DFT results

the reaction Rh(acac)(cod)* → Rh(cod)* + acac* on Rh(111) precovered with 15.9 Zn per nm², 1.57 nm² cell, acac: acetylacetonate, cod: 1,5-cyclooctadiene by rev-vdW-DF2 => dTS(Rh-O), breaking bond 2.51 Å, ν_imag of the transition state (magnitude, slab frozen) 47 cm^-1, Bader charge on the adsorbate in the transition state (net) -0.69 e, change in forward activation energy on including zero-point energy -0.08 eV